Calculated properties

With r2SCAN on HSE06 geometries, we obtain for a pair made of a missing gallium atom and a hafnium substitutional on indium in IGZO (InGaZnO4) (P2/m) (Ga and Zn ordered in rows, charge -1, spin 1/2, on the In site with 6 O at a mean 2.19 Å, about C1 symmetry, nucleus: O with 2 Ga at 1.89 to 1.91 Å and 1 Zn at 2.00 Å, 2.59 Å from the atom with the most spin) a quadrupole coupling eQVzz/h of ¹⁷O of 4.71 MHz and a net spin on the atom (in its Voronoi cell) of 0.045 electrons. Calculations on one In atom on free-standing nanoporous graphene with a pore made by removing one carbon hexagon, its 6 rim atoms replaced by O (adsorbed state, relaxed) with r2SCAN+rVV10 (remark: the spin state depends on the k-mesh) yield a Hirshfeld moment of In of 0.00 μB and a net spin moment of 0.67 μB. Calculations on SiICH2CHCH2 surface species on a NiSi2(111) slab with silicon termination with rev-vdW-DF2 (remark: this method missed its lab check) yield a formation energy (against CH4(g), SiH4(g), HI(g) and H2(g)) of 0.75 eV. Calculations on a copper substitutional on nickel in B2 nickel monoaluminide (Pm-3m) with PBEsol (remark: not checked against measurements) yield a change in formation energy at a hydrostatic volume change of -1.5% of 32 meV, a change in formation energy at a hydrostatic volume change of +1.5% of -32 meV, a change in formation energy at -2% biaxial strain in the (001) plane of 31 meV, a change in formation energy at +2% biaxial strain in the (001) plane of -28 meV, a change in formation energy at -1% strain under uniaxial stress along [100] of 4 meV and a change in formation energy at +1% strain under uniaxial stress along [100] of -5 meV. Calculations on gaseous Rh(acac)3 (name: tris(acetylacetonato)rhodium) with binary-encounter-Bethe (BEB) theory on Hartree-Fock orbitals with an ωB97M-V threshold (remark: not checked against measurements; Hartree-Fock's electronic state may differ from DFT's) yield an electron-impact ionization rate coefficient (Maxwellian electrons, kT = 2 eV) of 1.4e-15 m³/s, an electron-impact ionization rate coefficient (Maxwellian electrons, kT = 3 eV) of 9e-15 m³/s, an electron-impact ionization rate coefficient (Maxwellian electrons, kT = 5 eV) of 5.4e-14 m³/s and an electron-impact ionization rate coefficient (Maxwellian electrons, kT = 10 eV) of 2.9e-13 m³/s. Calculations on cyclo[CCCH2CH2CHCHCH2CH]* → cyclo[CCCH2CHCHCHCH2CH]* + H* on Rh(211) with optB88-vdW//rev-vdW-DF2 (remark: not checked against measurements) yield a reaction energy (each species adsorbed separately) of -0.05 eV. With ωB97M-V//ωB97X-D3(BJ), we obtain for gaseous Ge(OMe)4 (name: tetramethoxygermane) a O 2p share of the orbital emptied by vertical ionization of 77 %, a H 1s share of the orbital emptied by vertical ionization of 14 %, a C 2p share of the orbital emptied by vertical ionization of 6 % and a root-mean-square radius of the orbital emptied by vertical ionization of 2.0 Å. With LAK on r2SCAN geometries, we obtain for an O vacancy (charge +1; the missing O was bonded to 1 In and 2 Zn; nearest metals Zn at 1.7 Å, Zn at 1.9 Å, In at 2.1 Å, Zn at 3.4 Å and Zn at 3.5 Å) in amorphous In-Zn oxide (In:Zn = 1:1) (remark: not checked against measurements; a learned potential made the glass; this form is never the stable one in HSE06) a standard deviation of the whole ESR pattern from In, Ga and H hyperfine splittings of 24.0 mT, a standard deviation of the whole ESR pattern from In, Ga and H hyperfine splittings (without the nucleus that adds most) of 4.1 mT and a participation ratio of the spin (as a share of a cell of about 160 atoms) of 0.084. With HSE06 ΔSCF on r2SCAN geometries, we obtain for an O atom (neighbours Zn at 1.92 Å (which has 4 O), Zn at 1.97 Å (4 O), Ga at 1.99 Å (5 O), Zn at 2.08 Å (4 O)) in amorphous Ga-Zn-O with Ga:Zn = 1:5 (defect-free, melt-quenched sample 1) (remark: not checked against measurements; a learned potential made the glass) a core-level O 1s binding-energy shift (relative to its element's mean in the defect-free film) of -0.18 eV. Calculations on Y in place of Al at the 180° domain wall on (21-30) in wurtzite AlN (an IDB* with a kink every 2½ cells, whose step moves those kinks, charge 0, one defect per 82 Å² of wall) with PBEsol on r2SCAN+rVV10 geometries (remark: not checked against measurements) yield a binding energy to the wall (positive if they attract) of 0.088 eV and a size of its energy difference between the two domains of 0.000 eV. Calculations on RuO4 adsorbate on clean α-quartz SiO2(0001), siloxane-terminated (molecular adsorbate, areal density 0.70 nm⁻²) with rev-vdW-DF2//r2SCAN+rVV10 (remark: not checked against measurements) yield an adsorption energy (negative if bound) of -0.26 eV. With ωB97M-V//ωB97X-D3(BJ), we obtain for the gas-phase dissociative electron attachment e⁻ + AlH2(OtBu) → AlH(OtBu) + H⁻ (remark: not checked against measurements) a thermochemical threshold energy at 0 K of 2.89 eV. Calculations on a carbon substitutional on phosphorus in zinc-blende aluminum phosphide (BTE-RTA, T = 300 K, q = -1, n_def = 1e20 cm⁻³, carrier-phonon scattering not included) with r2SCAN + T-matrix and Boltzmann transport (remark: this method missed its lab check on dopants that give free carriers; the defect's scattering is probably a little low) yield a phonon frequency (below which 50% of the heat is carried) of 2.5 THz and a phonon mean free path (below which 50% of the heat is carried) of 350 nm. With PBEsol, we obtain for Mo-Al divacancy in Mo3Al (Pm-3n) (remark: the same calculation in r2SCAN missed its lab check on diffusion in compounds; a lower path may exist) a migration barrier of 1.56 eV and an activation energy of diffusion, formation plus migration (stoichiometric crystal at 300 °C) of 8.01 eV. With r2SCAN+rVV10//rev-vdW-DF2, we obtain for the reaction CH4* → CH3* + H* on Ir(111) (remark: the same calculation in rev-vdW-DF2 missed its lab check) an activation barrier from the adsorbed reactant of 0.50 eV and an energy of the transition state relative to the gas-phase reactant of 0.31 eV. With HSE06 on r2SCAN geometries, we obtain for an O atom (bonded to 3 Ga; 2.50 Å from the defect) (the higher in coupling of 2 such) at interstitial H (charge -1; as H on metal; nearest metals Ga at 1.5 Å, Ga at 1.9 Å, Ga at 2.9 Å, Ga at 3.2 Å and Ga at 3.3 Å) in Ga2O3 (amorphous) (remark: such values missed their lab check; a learned potential made the glass; usually not the lowest form at this charge) a quadrupole coupling C_Q of ¹⁷O of 6.45 MHz. Calculations on the 180° domain wall on (010) in polar orthorhombic (Pca21) HfO2 (ε_biaxial = +1% in the plane perpendicular to the polar axis, tetragonal pattern preserved, polar layers in register) with PBEsol (remark: not checked against measurements) yield a wall energy of 348.9 mJ/m², a barrier for the whole wall to move one step (with oxygen staying in its cation tetrahedron) of 87.4 mJ/m² and a change in polarization across the wall (with oxygen staying in its cation tetrahedron) of 102.0 μC/cm². With HSE06 on r2SCAN+rVV10 geometries, we obtain for a free-standing (100) slab of monoclinic (P21/c) Hf0.5Zr0.5O2 with 6 cation layers (hafnium and zirconium occupying alternate planes, 1 H2O added to each face of the 27 Å² cell) (remark: not checked against measurements; sensitive to the arrangement of H; the k-mesh can miss a band edge) an ionisation energy (mean of both faces) of 7.71 eV, an electron affinity (mean of both faces) of 2.23 eV and a calculated band gap (counting any surface states) of 5.49 eV. Calculations on (La, Al) co-substituted perovskite SrTiO3 (3 La on Sr sites and 3 Al on Ti sites per 8 formula units) (one SQS realization, zero-stress geometry, s.g. P1, a ≤ b ≤ c in pseudocubic notation) with LDA (remark: not checked against measurements; omits the quantum motion that keeps real SrTiO3 non-polar; includes local shifts around the defects) yield a mean polar displacement of Ti along a of 0.003 Å, a mean polar displacement of Ti along b of 0.004 Å, a mean polar displacement of Ti along c of 0.018 Å and an ionic polarization from formal charges of 0.6 μC/cm². With ωB97M-V/SMD//B3LYP-D4, we obtain for the aqueous cleavage of the Si-O bond of SiF2-O in the ring SiF2O(SiH2O)3 (a cluster model of SiO2) by OH⁻ (3 added explicit waters, c(etchant) = 1 mol/L, along the associative path) (remark: this method missed its lab check; the change with temperature is unreliable) a Gibbs energy barrier at 80 °C (largest rise from the reactants or any minimum reached first) of 66.7 kJ/mol and a log10 of the Eyring rate per bond in s⁻¹ (80 °C, 1 mol/L of etchant) of 3.0. With scalar-relativistic Hartree-Fock, we obtain for an isolated pair of neutral Cl and Ag atoms (lowest electronic state found, relative to the separate atoms) (remark: not checked against measurements) an interaction energy (0.25 Å apart) of 8498.6 eV, an interaction energy (0.3 Å apart) of 5666.8 eV, an interaction energy (0.35 Å apart) of 3910.0 eV, an interaction energy (0.4 Å apart) of 2728.5 eV, an interaction energy (0.45 Å apart) of 1962.8 eV and an interaction energy (0.5 Å apart) of 1451.0 eV. Calculations on a missing phosphorus atom in gallium phosphide (GaP) (charge -2, spin 1/2, about C2 symmetry, nucleus: P with 4 Ga at 2.34 to 2.39 Å, 4.49 Å from the atom with the most spin, mean of 2 alike) with DD-PBE0 on HSE06 geometries (remark: this charge is never the stable one; the isotropic part lacks core polarization) yield an isotropic ³¹P hyperfine coupling a of 64.1 MHz and an axial ³¹P hyperfine coupling b (A∥ = a + 2b) of 7.89 MHz. Calculations on a C atom (bonded to H and 2 N; C-N 1.33 Å) of intact adsorbed 1,2,4-triazole on Mo(110) surface with a 1/2 ML (2×1) oxygen overlayer in threefold sites (adsorbate coverage of 0.89 per nm²) with PBEsol ΔSCF on r2SCAN+rVV10 geometries (remark: its lab check passed, but had no case like this) yield a core-level C 1s binding energy (from the Fermi level, calibrated to one measured line) of 286.17 eV. With DD-r2SCAN, we obtain for Sb on Al's site in alpha-Al2O3 (R-3c) (net spin 1 μB at charge -3 and 0 μB at charge -4, in a metastable form at charge -4) (remark: one charge is never the lowest (negative U); an unsure charge correction; such values missed their lab check) a relaxation energy (charge -3, from the geometry of charge -4) of 1.71 eV, a Huang Rhys factor (charge -3, from the geometry of charge -4) of 41, an effective phonon energy (charge -3, along the -3/-4 configuration coordinate) of 35 meV, a relaxation energy (charge -4, from the geometry of charge -3) of 1.75 eV, a Huang Rhys factor (charge -4, from the geometry of charge -3) of 40 and an effective phonon energy (charge -4, along the -3/-4 configuration coordinate) of 38 meV.